Calculated properties

tetragonal Pd8PI in No. 81 | PET-OMat-S (machine-learned potential) | formation energy -0.2 eV/atom